DFT results

Sc2Y3(11-20) surface (No. 166) (film thickness 6.8 Å) was studied in r²SCAN, where its average DOS within approximately ±0.2 eV of the Fermi level equals 2.084 states/eV per atom.

Rh5Ir4(100) surface (No. 139) (film thickness 8.1 Å) was studied in HSE, where its average DOS within approximately ±0.2 eV of the Fermi level equals 0.836 states/eV per atom.

The (100) surface of Ta5W (Cmmm) (13.8 Å film) was studied in r²SCAN, where its average DOS within approximately ±0.2 eV of the Fermi level equals 1.186 states/eV per atom.

Within r²SCAN, the (001) surface of WPd12 (Im-3) (7.3 Å film) is found to have an average DOS within approximately ±0.2 eV of the Fermi level of 0.991 states/eV per atom.

Ga2CuPdCa(100) surface (No. 119) (film thickness 4.2 Å) was studied in HSE, where its average DOS within approximately ±0.2 eV of the Fermi level equals 0.452 states/eV per atom.

Within GGA-PBEsol, the (11-20) surface of ScZrSnC (P-6m2) (5.0 Å film) is found to have an average DOS within approximately ±0.2 eV of the Fermi level of 0.853 states/eV per atom.

Hf3MgN(110) surface (No. 63) (film thickness 9.4 Å) was studied in HSE, where its average DOS within approximately ±0.2 eV of the Fermi level equals 0.501 states/eV per atom.

Within GGA-PBEsol, a (010) film of CaAgGe2 (about 8 Å thick (on the ordered crystal's own axes), with Cu for the outermost Ag) is found to have an average DOS within approximately ±0.2 eV of the Fermi level of 0.518 states/eV per atom.

Within GGA-PBEsol, RhIr3(0001) surface (No. 194) (film thickness 11.0 Å) is found to have an average DOS within approximately ±0.2 eV of the Fermi level of 1.345 states/eV per atom.

A thin film exposing the (110) face of ZnCu2Au (~9 Å thick ({101} of the parent tetragonal lattice), outermost Au replaced by Cd) was studied in GGA-PBEsol, where its average DOS within approximately ±0.2 eV of the Fermi level equals 0.318 states/eV per atom.

Within GGA-PBEsol, a thin film exposing the (100) face of RhPtLaGe2 (slab thickness of about 8 Å, indexed in the ordered cell, Pt atoms nearest the surface replaced with Ir) is found to have an average DOS within approximately ±0.2 eV of the Fermi level of 0.578 states/eV per atom.

Zn2AuPd6(001) surface (No. 69) (film thickness 12.0 Å) was studied in r²SCAN, where its average DOS within approximately ±0.2 eV of the Fermi level equals 0.547 states/eV per atom.

A thin film exposing the (001) face of AlY (~11 Å thick) was studied in MGGAC, where its average DOS within approximately ±0.2 eV of the Fermi level equals 0.691 states/eV per atom.

Within r²SCAN, Cu2RhSc(100) surface (No. 139) (film thickness 5.5 Å) is found to have an average DOS within approximately ±0.2 eV of the Fermi level of 0.666 states/eV per atom.

PdHf2Si2 (No. 12) was studied in HISS, where its average DOS within approximately ±0.2 eV of the Fermi level equals 0.288 states/eV per atom.

Within rMS-RPBEl, OsLaGe3(100) surface (No. 107) (film thickness 13.2 Å) is found to have an average DOS within approximately ±0.2 eV of the Fermi level of 0.437 states/eV per atom.